Pb2NbO2(SeO3)2Cl (P21), O_Cl defect / r2SCAN with HSE06 band edges (remark: further charges may be stable) / unpaired electron number in the q = +1 state: 0.00 / unpaired electron number in the q = 0 state: 1 / unpaired electron number in the q = -1 state: 0.00